Crystal, Space group, System, Theory, Result
TiTaSi2, R-3m, "(11-20) surface, 7.2 Å film", PBE, density of states N(E) averaged over approximately EF ± 0.2 eV 0.781 states/eV per atom
CoFe(100), "Cmmm, no. 65", d_slab = 7.1 Å, PBE, E_vac − EF 3.99 eV